A neutral copper antisite on the gallium site in ZrCuGa (Imm2, #44) (24-atom cell, from the pure elements) was studied in GGA-PBEsol, where its defect formation enthalpy ΔHf equals 1.31 eV.

Within HSE06 hybrid DFT, the (10-11) surface of WB2 (R-3m) (12.3 Å film) is found to have an E_vac − EF of 4.61 eV.

Within GGA-PBEsol, a (101) thin film of W₂Cr (about 12 Å thick ({310} on the underlying cubic axes)) is found to have an E_vac − EF of 3.92 eV.

Within GGA-PBEsol, a tantalum dopant on an yttrium site in Y₂RuAgC (P4/mmm, #123) (1 in 12) is found to have a substitution energy of 1.52 eV.

Within HISS, Ti₆Ru₅Ir (Immm, #71) is found to have an average DOS within approximately ±0.4 eV of the Fermi level of 0.190 states/eV per atom.

Within SCAN, a neutral calcium antisite on the palladium site (site 2 of 4) in CaMg₂Pd₉ (P4/mmm, #123) (24-atom cell, from the pure elements) (remark: doubtful: it includes the strain energy of another functional's geometry) is found to have a defect formation enthalpy ΔHf of -0.71 eV.

Within GGA-PBEsol, CaNi₂Ga (P6₃/mmc, #194) is found to have a softest optical mode frequency at q = 0 (negative if unstable) of 45.67 cm-1.

Within optB88-vdW, a 2D form of LaTe₂S (Cmcm, #63) (1 layer) (remark: doubtful) is found to have an E_vac − EF of 5.24 eV.

WTi₂VC₄ (R3̄m, #166) was studied in r²SCAN-L, where its average DOS within approximately ±0.4 eV of the Fermi level equals 0.380 states/eV per atom.

A neutral germanium monovacancy (site 8 of 13) in SnGe₁₃ (Cm, #8) (42-atom cell) was studied in r2SCAN meta-GGA, where its computed energy gap between occupied and unoccupied states equals 0.000 eV.

Within HSE06 hybrid DFT, a RbBS₂(101̄1) slab (R3̄c, #167) (11.2 Å film) is found to have a mean nearest-neighbour distance of 2.165 Å, a film thickness measured between the outermost atomic centers of 10.76 Å and a shortest interatomic distance of 1.746 Å.

Within GGA-PBEsol, Ti₈CoIr₇Rh₈ (P2, #3) is found to have an average volume per atom of 14.0 Å^3/atom.

The (11-20) surface of Cs4HgP2 (R-3m) (12.2 Å film) was studied in GGA-PBEsol, where its surface formation energy equals 0.22 J/m^2.

a Cd₄HgSeTe₄(010) slab (Cm, #8) (6.8 Å film) was studied in HISS, where its computed smallest direct gap equals 2.277 eV.

Within evGW@r²SCAN, LiNbO3-type zinc tin trioxide (R3c, #161) is found to have a computed widest band gap in the vicinity of the Fermi level of 3.601 eV and a computed energy gap between occupied and unoccupied states of 3.601 eV. In experiments on ZnSnO3 (R3c), the band gap is 3.4 eV.

A neutral zinc antisite on the tellurium site (site 4 of 8) in ordered Hg₀.₆₂₅Zn₀.₃₇₅Te (P1, #1) (32-atom cell) was studied in r2SCAN meta-GGA, where its computed energy gap between occupied and unoccupied states equals 0.000 eV.

Sr₂La₂CoTe₂O₁₂ (R3̄, #148) was studied in MACE-MPA-0 (machine-learned potential), where its elastic tensor component C44 equals 39.65 GPa, its Γ-point frequency of the computational cell's topmost phonon branch equals 664.9 cm-1, its VRH Poisson's ratio equals 0.305, its speed of sound (longitudinal, polycrystalline) equals 5.091 km/s, its polycrystalline transverse sound velocity equals 2.698 km/s and its Debye temperature ΘD from the average sound velocity equals 377.1 K.

a Ti₂Ga(001) slab (Cmcm, #63) (9.1 Å film) was studied in mBEEF, where its computed VBM–CBM gap equals 0.00 eV.

A (001) film of MoIr2 (about 11 Å thick ({0001} on the underlying hexagonal axes), with Co for the outermost Ir) was studied in GGA-PBEsol, where its average DOS within approximately ±0.2 eV of the Fermi level equals 1.001 states/eV per atom, its spin polarization ratio near the Fermi energy equals -12.52 % and its maximum local spin moment equals 1.255 μ_B.

Within r2SCAN meta-GGA, a half-Heusler ScNiSb(110) slab (F4̄3m, #216) (12.8 Å film) is found to have a computed smallest direct gap of 0.216 eV.

a NiCu(101̄0) slab (P6₃/mmc, #194) (4.3 Å film) was studied in GGA-PBEsol, where its surface formation energy equals 2.07 J/m^2.

an Y₄Pd₂Ag(101̄1) slab (R3̄m, #166) (4.2 Å film) was studied in GGA-PBEsol, where its surface formation energy equals 1.08 J/m^2.

Within GGA-PBEsol, Mg₈RuRh₃Ir₂Au₂ (Pm, #6) is found to have a computed VBM–CBM gap of 0.00 eV.

A phosphorus dopant on a tellurium site in ordered ScTe₀.₅Se₀.₅ (R3m, #160) (1 in 7) was studied in HSE06 hybrid DFT, where its substitution energy equals -0.22 eV.